Simulation summary

Crystal & Symmetry & Method & Result \\
\hline
delafossite LaCuO2 & R-3m & r2SCAN meta-GGA & one-dimensional rms displacement of La atoms at 298 K 0.094 Å; one-dimensional rms displacement of Cu atoms at 298 K 0.116 Å; one-dimensional rms displacement of O atoms at 298 K 0.100 Å \\
klockmannite CuSe & P63/mmc & r2SCAN meta-GGA & percentage change in lattice constant a for a volume change of 1% 0.29; Δc/c (%) per 1% ΔV/V 0.41 \\